Computed values

## AlMoTi2C2 (P6_3mc, No. 186), P = 5 GPa
r²SCAN results
average DOS within approximately ±0.4 eV of the Fermi level: 0.328 states/eV per atom

## Zr5TiN6 (P-6m2, No. 187)
r²SCAN results
average DOS within approximately ±0.4 eV of the Fermi level: 0.286 states/eV per atom